DFT results

With DFT-HSE06, we obtain for AgScO₂ (space group P6₃/mmc) a calculated direct gap Eg^dir of 4.24 eV.
Calculations on GdO(NO₃) (space group Aem2) with DFT-HSE06 yield a calculated direct gap Eg^dir of 5.14 eV, a mass density of 4.50 g/cm3 and an E_hull (compound itself excluded from the hull) of 4 meV per atom.
With DFT-HSE06, we obtain for NdS₂ (space group P2₁/c) (remark: 4f levels left out) a calculated direct gap Eg^dir of 1.69 eV.
Calculations on BaV₂O₆ (space group C222) with DFT (LDA) yield a calculated direct gap Eg^dir of 2.80 eV and a calculated E_gap with SO coupling of 2.72 eV.